Computed values

According to DLPNO-CCSD(T)/CBS//B3LYP-D4 plus ωB97M-V/SMD solvation, F⁻-induced Si–O bond scission in the SiO2 model cluster Si(OH)3-OSi(OH)3 in water (no further explicit waters, etchant at 1 mol/L, associative path) (remark: this method missed its lab check; with so few waters the separated reactants lie too high, so the etchant seems too reactive) has a Gibbs energy of the reactant complex relative to the separated reactants (25 °C) of -66.6 kJ/mol, a Gibbs energy of the first transition state relative to the separated reactants (Si-F forms, 25 °C) of -41.3 kJ/mol, a Gibbs energy of the intermediate relative to the separated reactants (adduct, 25 °C) of -67.7 kJ/mol, a Gibbs energy of the second transition state relative to the separated reactants (Si-O breaks, 25 °C) of -29.5 kJ/mol and a Gibbs energy of the product complex relative to the separated reactants (25 °C) of -42.0 kJ/mol.

According to ωB97M-V/SMD//B3LYP-D4, Si-Si scission by HF2⁻(aq) (Si model cluster: Si(SiH3)3-SiH3) (3 additional explicit water molecules, 1 M etchant, associative mechanism) (remark: this method missed its lab check) has a Gibbs energy of the reactant complex relative to the separated reactants (25 °C) of 30.9 kJ/mol, a Gibbs energy of the first transition state relative to the separated reactants (Si-F forms and 2 H transfers, 25 °C) of 73.8 kJ/mol, a Gibbs energy of the intermediate relative to the separated reactants (adduct, 25 °C) of 70.9 kJ/mol, a Gibbs energy of the second transition state relative to the separated reactants (Si-Si breaks and H transfer, 25 °C) of 129.9 kJ/mol and a Gibbs energy of the product complex relative to the separated reactants (25 °C) of -34.6 kJ/mol.

According to r²SCAN-D4/SMD//B3LYP-D4, F⁻-induced Sn–O bond scission in the SnO2 model cluster Sn(OH)3-OSn(OH)3 in water (explicit solvation by 2 further H2O, 1 mol dm⁻³ etchant, mechanism in which the metal first coordinates the new ligand) (remark: this method missed its lab check; includes the metal's uptake of water; the metal may hold too few waters; forms with a further bridge, which can be much lower, were left out) has a Gibbs energy of the reactant complex relative to the separated reactants (25 °C) of -72.2 kJ/mol, a Gibbs energy of the first transition state relative to the separated reactants (Sn-F forms and H transfer, 25 °C) of -62.9 kJ/mol, a Gibbs energy of the intermediate relative to the separated reactants (with the bond whole and a new group other than water on the metal, 25 °C) of -120.1 kJ/mol, a Gibbs energy of the second transition state relative to the separated reactants (Sn-O breaks, 25 °C) of -75.7 kJ/mol and a Gibbs energy of the product complex relative to the separated reactants (25 °C) of -86.1 kJ/mol.

According to ωB97M-V/SMD//B3LYP-D4, the aqueous cleavage of the Si-O bond of Si(OH)3-OH by HF2⁻ with NH4⁺ (associative mechanism, 3 additional explicit waters, preformed etchant complex at 1 mol/L) (remark: this method missed its lab check) has a Gibbs energy of the reactant complex relative to the separated reactants (25 °C) of 12.0 kJ/mol, a Gibbs energy of the first transition state relative to the separated reactants (Si-F forms and H transfer, 25 °C) of 48.4 kJ/mol, a Gibbs energy of the first intermediate relative to the separated reactants (adduct, 25 °C) of 37.3 kJ/mol, a Gibbs energy of the second intermediate relative to the separated reactants (adduct, 25 °C) of 26.9 kJ/mol, a Gibbs energy of the third transition state relative to the separated reactants (Si-O breaks, 25 °C) of 27.5 kJ/mol and a Gibbs energy of the product complex relative to the separated reactants (25 °C) of 2.3 kJ/mol.

According to r²SCAN-D4/SMD//B3LYP-D4, the Ge-Ge bond-breaking step in germanium etching by aqueous F⁻ (cluster model GeH2(GeH3)-GeH3) (3 additional explicit water molecules, 1 M etchant, direct pathway without adduct formation) (remark: this method missed its lab check) has a Gibbs energy of the reactant complex relative to the separated reactants (25 °C) of 34.8 kJ/mol, a Gibbs energy of the intermediate relative to the separated reactants (with the bond broken and a new group on the center, 25 °C) of 136.4 kJ/mol, a Gibbs energy of the second transition state relative to the separated reactants (Ge-O forms and H transfer, 25 °C) of 148.2 kJ/mol and a Gibbs energy of the product complex relative to the separated reactants (25 °C) of 72.4 kJ/mol.

According to ωB97M-V/SMD//B3LYP-D4, the aqueous cleavage of the Si-N bond of Si(NHSiH3)3-NH2 (a cluster model of silicon nitride) by NH2OH (by its O) (3 additional explicit water molecules, 1 M etchant, associative mechanism) (remark: this method missed its lab check) has a Gibbs energy of the reactant complex relative to the separated reactants (25 °C) of 20.3 kJ/mol, a Gibbs energy of the first transition state relative to the separated reactants (Si-O forms, 25 °C) of 72.1 kJ/mol, a Gibbs energy of the intermediate relative to the separated reactants (adduct, 25 °C) of 14.7 kJ/mol, a Gibbs energy of the second transition state relative to the separated reactants (Si-N breaks, 25 °C) of 16.5 kJ/mol and a Gibbs energy of the product complex relative to the separated reactants (25 °C) of -18.5 kJ/mol.

At the ωB97M-V/C-PCM//B3LYP-D4 level, the breaking of the Si-N bond of the SiN_x model cluster Si(NH2)(OH)2-NH2 by the HF/H3O⁺ pair in water (associative mechanism, 3 additional explicit waters, preformed etchant complex at 1 mol/L) (remark: this method missed its lab check) shows a Gibbs energy of the reactant complex relative to the separated reactants (25 °C) of -28.1 kJ/mol, a Gibbs energy of the first transition state relative to the separated reactants (Si-O forms, 25 °C) of -21.0 kJ/mol, a Gibbs energy of the first intermediate relative to the separated reactants (adduct, 25 °C) of -45.2 kJ/mol, a Gibbs energy of the second transition state relative to the separated reactants (2 H transfers, 25 °C) of -31.0 kJ/mol, a Gibbs energy of the second intermediate relative to the separated reactants (adduct, 25 °C) of -94.8 kJ/mol and a Gibbs energy of the third transition state relative to the separated reactants (Si-F forms and 3 H transfers, 25 °C) of -52.4 kJ/mol.

According to LC-ωPBE-D3(BJ)/SMD//B3LYP-D4, the Si–C bond-breaking reaction of Si(OH)3-CH2CH2SiH3 (a cluster modeling SiC or SiCO) with F⁻ in water (3 additional explicit water molecules, 1 M etchant, associative mechanism) (remark: this method missed its lab check) has a Gibbs energy of the reactant complex relative to the separated reactants (25 °C) of 18.6 kJ/mol, a Gibbs energy of the first transition state relative to the separated reactants (Si-F forms, 25 °C) of 60.6 kJ/mol, a Gibbs energy of the intermediate relative to the separated reactants (adduct, 25 °C) of 47.1 kJ/mol, a Gibbs energy of the second transition state relative to the separated reactants (Si-C breaks and H transfer, 25 °C) of 181.0 kJ/mol and a Gibbs energy of the product complex relative to the separated reactants (25 °C) of -51.6 kJ/mol.

According to r²SCAN-D4/SMD//B3LYP-D4, aqueous-phase Si–H bond scission by HF in the native silicon oxide model cluster Si(OSiH3)3-H (3 additional explicit water molecules, 1 M etchant, associative mechanism) (remark: this method missed its lab check) has a Gibbs energy of the reactant complex relative to the separated reactants (25 °C) of 33.5 kJ/mol, a Gibbs energy of the first transition state relative to the separated reactants (Si-F forms and H transfer, 25 °C) of 54.4 kJ/mol, a Gibbs energy of the intermediate relative to the separated reactants (adduct, 25 °C) of 46.1 kJ/mol, a Gibbs energy of the second transition state relative to the separated reactants (Si-H breaks and 2 H transfers, 25 °C) of 64.1 kJ/mol and a Gibbs energy of the product complex relative to the separated reactants (25 °C) of -70.7 kJ/mol.

According to ωB97M-V/C-PCM//B3LYP-D4, OH⁻-mediated Ge–O cleavage of Ge(OH)3-OSiH3, a cluster model of oxidized SiGe, in aqueous solution (3 additional explicit water molecules, 1 M etchant, associative mechanism) (remark: this method missed its lab check) has a Gibbs energy of the reactant complex relative to the separated reactants (25 °C) of -14.4 kJ/mol, a Gibbs energy of the first transition state relative to the separated reactants (Ge-O forms and H transfer, 25 °C) of 5.1 kJ/mol, a Gibbs energy of the intermediate relative to the separated reactants (adduct, 25 °C) of -36.8 kJ/mol, a Gibbs energy of the second transition state relative to the separated reactants (Ge-O breaks, 25 °C) of -5.0 kJ/mol and a Gibbs energy of the product complex relative to the separated reactants (25 °C) of -24.8 kJ/mol.

According to PBE0-D3(BJ)/SMD//B3LYP-D4, the oxidative attack of H2O2 on the Ge–Si bond of the Ge(GeH3)(SiH3)(OH)–SiH3 cluster model of SiGe in water (stepwise oxidative pathway, 1 M etchant, 3 added explicit waters) (remark: this method missed its lab check) has a Gibbs energy of the reactant complex relative to the separated reactants (25 °C) of 17.0 kJ/mol, a Gibbs energy of the first transition state relative to the separated reactants (Si-O forms and 2 H transfers, 25 °C) of 78.5 kJ/mol, a Gibbs energy of the first intermediate relative to the separated reactants (with the bond whole, 25 °C) of 51.0 kJ/mol, a Gibbs energy of the second intermediate relative to the separated reactants (with the bond broken and nothing in its place, 25 °C) of 54.6 kJ/mol, a Gibbs energy of the third transition state relative to the separated reactants (Ge-O forms and O-O breaks, 25 °C) of 78.9 kJ/mol and a Gibbs energy of the product complex relative to the separated reactants (25 °C) of -408.6 kJ/mol.

According to PBE0-D3(BJ)/SMD//B3LYP-D4, the aqueous cleavage of the Si-O bond of Si(OSiH3)2(OCH3)-OSiH3 (a cluster model of SiO2) by water (helped by H3PO4) (3 further explicit waters, etchant at 1 mol/L, associative path) (remark: this method missed its lab check) has a Gibbs energy of the reactant complex relative to the separated reactants (25 °C) of 15.1 kJ/mol, a Gibbs energy of the first transition state relative to the separated reactants (Si-O forms, 25 °C) of 75.6 kJ/mol, a Gibbs energy of the first intermediate relative to the separated reactants (adduct, 25 °C) of 71.6 kJ/mol, a Gibbs energy of the second transition state relative to the separated reactants (H transfer, 25 °C) of 87.2 kJ/mol, a Gibbs energy of the second intermediate relative to the separated reactants (adduct, 25 °C) of 87.9 kJ/mol and a Gibbs energy of the third transition state relative to the separated reactants (H transfer, 25 °C) of 89.1 kJ/mol.

According to ωB97M-V/SMD//B3LYP-D4, the aqueous cleavage of the Si-O bond of Si(OH)2-O in the ring Si(OH)2O(SiH2O)3 (a cluster model of SiO2) by OH⁻ (3 additional explicit water molecules, 1 M etchant, associative mechanism) (remark: this method missed its lab check) has a Gibbs energy of the reactant complex relative to the separated reactants (25 °C) of -23.1 kJ/mol, a Gibbs energy of the first transition state relative to the separated reactants (Si-O forms and H transfer, 25 °C) of 42.3 kJ/mol, a Gibbs energy of the intermediate relative to the separated reactants (adduct, 25 °C) of 4.3 kJ/mol, a Gibbs energy of the second transition state relative to the separated reactants (Si-O breaks, 25 °C) of 25.0 kJ/mol and a Gibbs energy of the product complex relative to the separated reactants (25 °C) of -13.3 kJ/mol.

At the LC-ωPBE-D3(BJ)/SMD//B3LYP-D4 level, the wet-etch step in which H3PO4 in water breaks the Ga-As bond of the GaAs cluster model Ga(OH)2(H2O)-AsH2 (explicit solvation by 6 further H2O, 1 mol dm⁻³ etchant, mechanism in which the metal first coordinates the new ligand) (remark: this method missed its lab check; includes the metal's uptake of water; the metal may hold too few waters) shows a Gibbs energy of the reactant complex relative to the separated reactants (25 °C) of -27.4 kJ/mol, a Gibbs energy of the first transition state relative to the separated reactants (Ga-O forms, 25 °C) of -10.0 kJ/mol, a Gibbs energy of the first intermediate relative to the separated reactants (with the bond whole and a new group other than water on the metal, 25 °C) of -52.4 kJ/mol, a Gibbs energy of the second transition state relative to the separated reactants (H transfer, 25 °C) of 15.8 kJ/mol and a Gibbs energy of the second intermediate relative to the separated reactants (with the bond whole and a new group other than water on the metal, 25 °C) of -27.9 kJ/mol.

According to ωB97M-V/C-PCM//B3LYP-D4, the wet-etch step in which HCl in water breaks the Sc-O bond of the Sc2O3 cluster model Sc(OH)F(H2O)-OSc(OH)2(H2O) (3 extra explicit H2O, [preassociated etchant] = 1 M, via initial coordination of the entering group to the metal) (remark: this method missed its lab check; includes the metal's uptake of water; the metal may hold too few waters; forms with a further bridge, which can be much lower, were left out) has a Gibbs energy of the reactant complex relative to the separated reactants (25 °C) of -158.0 kJ/mol, a Gibbs energy of the first intermediate relative to the separated reactants (with the bond whole and a new group other than water on the metal, 25 °C) of -146.8 kJ/mol, a Gibbs energy of the second transition state relative to the separated reactants (2 H transfers, 25 °C) of -90.4 kJ/mol, a Gibbs energy of the second intermediate relative to the separated reactants (with the bond whole and a new group other than water on the metal, 25 °C) of -100.1 kJ/mol, a Gibbs energy of the third transition state relative to the separated reactants (Sc-O breaks, 25 °C) of -95.8 kJ/mol and a Gibbs energy of the product complex relative to the separated reactants (25 °C) of -146.7 kJ/mol.

According to LC-ωPBE-D3(BJ)/SMD//B3LYP-D4, the wet-etch step in which H2SO4 in water breaks the Si-O bond of the SiO2 cluster model Si(OSiH3)3-OH (associative mechanism, 3 additional explicit waters, preformed etchant complex at 1 mol/L) (remark: this method missed its lab check) has a Gibbs energy of the reactant complex relative to the separated reactants (25 °C) of 22.9 kJ/mol, a Gibbs energy of the first transition state relative to the separated reactants (Si-O forms and H transfer, 25 °C) of 74.4 kJ/mol, a Gibbs energy of the intermediate relative to the separated reactants (adduct, 25 °C) of 64.2 kJ/mol, a Gibbs energy of the second transition state relative to the separated reactants (Si-O breaks and H transfer, 25 °C) of 67.0 kJ/mol and a Gibbs energy of the product complex relative to the separated reactants (25 °C) of 17.4 kJ/mol.

At the r²SCAN-D4/SMD//B3LYP-D4 level, the wet-etch step in which aqueous HF2⁻ breaks the Si-Ge bond of the SiGe cluster model Si(GeH3)(OH)2-GeH3 (no further explicit waters, etchant at 1 mol/L, associative path) (remark: this method missed its lab check; with so few waters the separated reactants lie too high, so the etchant seems too reactive) shows a Gibbs energy of the reactant complex relative to the separated reactants (25 °C) of -11.4 kJ/mol, a Gibbs energy of the first transition state relative to the separated reactants (Si-F forms, 25 °C) of 31.7 kJ/mol, a Gibbs energy of the first intermediate relative to the separated reactants (adduct, 25 °C) of 9.9 kJ/mol, a Gibbs energy of the second transition state relative to the separated reactants (Si-Ge breaks, 25 °C) of 15.8 kJ/mol, a Gibbs energy of the second intermediate relative to the separated reactants (with the bond broken and a new group on the center, 25 °C) of -0.1 kJ/mol and a Gibbs energy of the third transition state relative to the separated reactants (2 H transfers, 25 °C) of -7.3 kJ/mol.

At the r²SCAN-D4/SMD//B3LYP-D4 level, the aqueous cleavage of the Si-O bond of Si(OH)3-OSiH3 (a cluster model of SiO2) by H2O2 (keeping its O-O bond) (3 further explicit waters, etchant at 1 mol/L, associative path) (remark: this method missed its lab check) shows a Gibbs energy of the reactant complex relative to the separated reactants (25 °C) of 12.5 kJ/mol, a Gibbs energy of the intermediate relative to the separated reactants (adduct, 25 °C) of 63.4 kJ/mol, a Gibbs energy of the second transition state relative to the separated reactants (Si-O breaks and H transfer, 25 °C) of 85.5 kJ/mol and a Gibbs energy of the product complex relative to the separated reactants (25 °C) of 36.8 kJ/mol.

According to ωB97M-V/C-PCM//B3LYP-D4, the attack of H3PO4(aq) that breaks the Si–N bond of Si(NH2)F2-NH2 (a cluster representing silicon nitride) (3 additional explicit water molecules, 1 M etchant, associative mechanism) (remark: this method missed its lab check) has a Gibbs energy of the reactant complex relative to the separated reactants (25 °C) of 20.9 kJ/mol, a Gibbs energy of the first transition state relative to the separated reactants (Si-O forms and H transfer, 25 °C) of 26.9 kJ/mol, a Gibbs energy of the first intermediate relative to the separated reactants (adduct, 25 °C) of 29.4 kJ/mol, a Gibbs energy of the second intermediate relative to the separated reactants (adduct, 25 °C) of -32.7 kJ/mol, a Gibbs energy of the third intermediate relative to the separated reactants (adduct, 25 °C) of -36.6 kJ/mol and a Gibbs energy of the third transition state relative to the separated reactants (H transfer, 25 °C) of -10.0 kJ/mol.

According to PBE0-D3(BJ)/SMD//B3LYP-D4, the oxidation of the Si–H bond in the SiGe cluster model Si(GeH3)F2–H by HO2⁻ in water (stepwise oxidative pathway, 1 M etchant, 3 added explicit waters) (remark: this method missed its lab check) has a Gibbs energy of the reactant complex relative to the separated reactants (25 °C) of 19.2 kJ/mol, a Gibbs energy of the intermediate relative to the separated reactants (adduct, 25 °C) of -45.6 kJ/mol, a Gibbs energy of the second transition state relative to the separated reactants (H-O forms, Si-H breaks, O-O breaks and H transfer, 25 °C) of 7.7 kJ/mol and a Gibbs energy of the product complex relative to the separated reactants (25 °C) of -488.7 kJ/mol.

At the ωB97M-V/C-PCM//B3LYP-D4 level, the aqueous cleavage of the Si-O bond of Si(OH)2-O in the ring Si(OH)2O(SiH2O)3 (a cluster model of SiO2) by HF (3 additional explicit water molecules, 1 M etchant, associative mechanism) (remark: this method missed its lab check) shows a Gibbs energy of the reactant complex relative to the separated reactants (25 °C) of 23.8 kJ/mol, a Gibbs energy of the first transition state relative to the separated reactants (Si-F forms and 2 H transfers, 25 °C) of 63.7 kJ/mol, a Gibbs energy of the first intermediate relative to the separated reactants (adduct, 25 °C) of 45.0 kJ/mol, a Gibbs energy of the second transition state relative to the separated reactants (H transfer, 25 °C) of 47.1 kJ/mol, a Gibbs energy of the second intermediate relative to the separated reactants (adduct, 25 °C) of 42.3 kJ/mol and a Gibbs energy of the third transition state relative to the separated reactants (Si-O breaks, 25 °C) of 45.3 kJ/mol.

At the DLPNO-CCSD(T)/CBS//B3LYP-D4 plus ωB97M-V/SMD solvation level, Si-N bond breaking by H2O (aqueous, Si3N4 cluster model SiF3-NH2) (3 additional explicit water molecules, pure water, associative mechanism) (remark: this method missed its lab check) shows a Gibbs energy of the reactant complex relative to the separated reactants (25 °C) of 23.8 kJ/mol, a Gibbs energy of the first intermediate relative to the separated reactants (adduct, 25 °C) of 14.6 kJ/mol, a Gibbs energy of the second intermediate relative to the separated reactants (adduct, 25 °C) of 26.9 kJ/mol, a Gibbs energy of the third intermediate relative to the separated reactants (adduct, 25 °C) of -43.3 kJ/mol, a Gibbs energy of the fourth transition state relative to the separated reactants (Si-N breaks, 25 °C) of -7.4 kJ/mol and a Gibbs energy of the product complex relative to the separated reactants (25 °C) of -74.0 kJ/mol.

At the LC-ωPBE-D3(BJ)/SMD//B3LYP-D4 level, the aqueous cleavage of the Si-Si bond of Si(SiH3)(CH3)(OH)-SiH3 (a cluster model of silicon with carbon) by OH⁻ (3 additional explicit water molecules, 1 M etchant, associative mechanism) (remark: this method missed its lab check) shows a Gibbs energy of the reactant complex relative to the separated reactants (25 °C) of -5.5 kJ/mol, a Gibbs energy of the first transition state relative to the separated reactants (Si-O forms and H transfer, 25 °C) of 48.1 kJ/mol, a Gibbs energy of the first intermediate relative to the separated reactants (adduct, 25 °C) of 40.1 kJ/mol, a Gibbs energy of the second transition state relative to the separated reactants (Si-Si breaks, 25 °C) of 65.1 kJ/mol, a Gibbs energy of the second intermediate relative to the separated reactants (with the bond broken and a new group on the center, 25 °C) of 11.5 kJ/mol and a Gibbs energy of the third transition state relative to the separated reactants (H transfer, 25 °C) of 14.3 kJ/mol.

According to PBE0-D3(BJ)/SMD//B3LYP-D4, the aqueous cleavage of the Si-O bond of Si(OH)3-OH by NH2O⁻ (3 further explicit waters, etchant at 1 mol/L, associative path) (remark: this method missed its lab check) has a Gibbs energy of the reactant complex relative to the separated reactants (25 °C) of -33.1 kJ/mol, a Gibbs energy of the first transition state relative to the separated reactants (Si-O forms, 25 °C) of 17.4 kJ/mol, a Gibbs energy of the intermediate relative to the separated reactants (adduct, 25 °C) of 11.9 kJ/mol, a Gibbs energy of the second transition state relative to the separated reactants (Si-O breaks, 25 °C) of 48.4 kJ/mol and a Gibbs energy of the product complex relative to the separated reactants (25 °C) of -9.8 kJ/mol.

At the r²SCAN-D4/SMD//B3LYP-D4 level, aqueous Ge-Si oxidation by CH3CO3H (SiGe cluster model: GeH2(OH)-SiH3) (stepwise oxidative pathway, 1 M etchant, 3 added explicit waters) (remark: this method missed its lab check) shows a Gibbs energy of the reactant complex relative to the separated reactants (25 °C) of 19.2 kJ/mol, a Gibbs energy of the first transition state relative to the separated reactants (Si-O forms, 25 °C) of 66.9 kJ/mol, a Gibbs energy of the intermediate relative to the separated reactants (with the bond whole, 25 °C) of 47.8 kJ/mol, a Gibbs energy of the second transition state relative to the separated reactants (Ge-O forms, Ge-Si breaks, O-O breaks and 2 H transfers, 25 °C) of 38.7 kJ/mol and a Gibbs energy of the product complex relative to the separated reactants (25 °C) of -424.2 kJ/mol.

According to ωB97M-V/SMD//B3LYP-D4, the aqueous cleavage of the In-N bond of [In(OH)3-NH2]⁻ (a cluster model of InN in an alkali) by HCl (3 further explicit waters, etchant at 1 mol/L, its parts already together, a path on which the metal first binds the new group) (remark: this method missed its lab check; includes the metal's uptake of water; the metal may hold too few waters) has a Gibbs energy of the reactant complex relative to the separated reactants (25 °C) of -124.1 kJ/mol, a Gibbs energy of the first transition state relative to the separated reactants (In-Cl forms, 25 °C) of -107.5 kJ/mol, a Gibbs energy of the intermediate relative to the separated reactants (with the bond whole and a new group other than water on the metal, 25 °C) of -138.2 kJ/mol, a Gibbs energy of the second transition state relative to the separated reactants (In-N breaks, 25 °C) of -100.4 kJ/mol and a Gibbs energy of the product complex relative to the separated reactants (25 °C) of -117.4 kJ/mol.

According to r²SCAN-D4/SMD//B3LYP-D4, the aqueous cleavage of the Si-O bond of Si(OH)3-OPO(OH)2 (a cluster model of phosphosilicate glass) by HF2⁻ (3 further explicit waters, etchant at 1 mol/L, associative path) (remark: this method missed its lab check) has a Gibbs energy of the reactant complex relative to the separated reactants (25 °C) of -44.0 kJ/mol, a Gibbs energy of the first transition state relative to the separated reactants (Si-F forms and 2 H transfers, 25 °C) of -10.7 kJ/mol, a Gibbs energy of the intermediate relative to the separated reactants (adduct, 25 °C) of -44.6 kJ/mol, a Gibbs energy of the second transition state relative to the separated reactants (Si-O breaks, 25 °C) of -27.0 kJ/mol and a Gibbs energy of the product complex relative to the separated reactants (25 °C) of -53.4 kJ/mol.

According to ωB97M-V/C-PCM//B3LYP-D4, the aqueous oxidation of the Si-Si bond of SiF-Si at a corner of a ten-atom cage cut from silicon and capped with H, as on a (111) face (a cluster model of silicon) by HO2⁻ (3 further explicit waters, etchant at 1 mol/L, multistep oxidation) (remark: this method missed its lab check) has a Gibbs energy of the reactant complex relative to the separated reactants (25 °C) of 26.1 kJ/mol, a Gibbs energy of the first transition state relative to the separated reactants (Si-O forms and H transfer, 25 °C) of 43.8 kJ/mol, a Gibbs energy of the first intermediate relative to the separated reactants (adduct, 25 °C) of -17.2 kJ/mol, a Gibbs energy of the second intermediate relative to the separated reactants (with the bond broken and a new group on the center, 25 °C) of -3.7 kJ/mol, a Gibbs energy of the third transition state relative to the separated reactants (Si-O forms, O-O breaks and H transfer, 25 °C) of 45.7 kJ/mol and a Gibbs energy of the product complex relative to the separated reactants (25 °C) of -512.4 kJ/mol.

According to LC-ωPBE-D3(BJ)/SMD//B3LYP-D4, the aqueous cleavage of the Si-Si bond of Si(OH)F2-SiH3 (a cluster model of silicon) by water (3 further explicit waters, in pure water, associative path) (remark: this method missed its lab check) has a Gibbs energy of the reactant complex relative to the separated reactants (25 °C) of 12.9 kJ/mol, a Gibbs energy of the first transition state relative to the separated reactants (Si-O forms and 2 H transfers, 25 °C) of 50.3 kJ/mol, a Gibbs energy of the intermediate relative to the separated reactants (adduct, 25 °C) of 33.3 kJ/mol, a Gibbs energy of the second transition state relative to the separated reactants (Si-Si breaks and 3 H transfers, 25 °C) of 109.0 kJ/mol and a Gibbs energy of the product complex relative to the separated reactants (25 °C) of -95.7 kJ/mol.

According to ωB97M-V/SMD//B3LYP-D4, the aqueous cleavage of the Si-N bond of Si(NH2)2F-NHSiH3 (a cluster model of silicon nitride) by acid hydrolysis with H3O⁺ (6 further explicit waters, etchant at 1 mol/L, associative path) (remark: this method missed its lab check) has a Gibbs energy of the reactant complex relative to the separated reactants (25 °C) of -1.6 kJ/mol, a Gibbs energy of the first transition state relative to the separated reactants (Si-O forms, 25 °C) of 9.1 kJ/mol, a Gibbs energy of the first intermediate relative to the separated reactants (adduct, 25 °C) of -16.0 kJ/mol, a Gibbs energy of the second intermediate relative to the separated reactants (adduct, 25 °C) of -20.8 kJ/mol, a Gibbs energy of the third transition state relative to the separated reactants (2 H transfers, 25 °C) of -20.2 kJ/mol and a Gibbs energy of the third intermediate relative to the separated reactants (adduct, 25 °C) of -62.8 kJ/mol.

At the LC-ωPBE-D3(BJ)/SMD//B3LYP-D4 level, the aqueous cleavage of the Si-F bond of Si(SiH3)3-F (a cluster model of silicon after a halogen's etch) by HO2⁻ (keeping its O-O bond) (3 additional explicit water molecules, 1 M etchant, associative mechanism) (remark: this method missed its lab check) shows a Gibbs energy of the reactant complex relative to the separated reactants (25 °C) of 17.5 kJ/mol, a Gibbs energy of the first transition state relative to the separated reactants (Si-O forms, 25 °C) of 38.5 kJ/mol, a Gibbs energy of the intermediate relative to the separated reactants (adduct, 25 °C) of -23.8 kJ/mol, a Gibbs energy of the second transition state relative to the separated reactants (Si-F breaks, 25 °C) of 9.6 kJ/mol and a Gibbs energy of the product complex relative to the separated reactants (25 °C) of -17.4 kJ/mol.

According to LC-ωPBE-D3(BJ)/SMD//B3LYP-D4, the aqueous cleavage of the Si-O bond of Si(OSiH3)(OH)2-OSiH3 (a cluster model of SiO2) by H2SO4 (3 further explicit waters, etchant at 1 mol/L, its parts already together, associative path) (remark: this method missed its lab check) has a Gibbs energy of the reactant complex relative to the separated reactants (25 °C) of 14.3 kJ/mol, a Gibbs energy of the first transition state relative to the separated reactants (Si-O forms and 2 H transfers, 25 °C) of 69.1 kJ/mol, a Gibbs energy of the intermediate relative to the separated reactants (adduct, 25 °C) of 64.2 kJ/mol, a Gibbs energy of the second transition state relative to the separated reactants (Si-O breaks, 25 °C) of 72.1 kJ/mol and a Gibbs energy of the product complex relative to the separated reactants (25 °C) of 37.4 kJ/mol.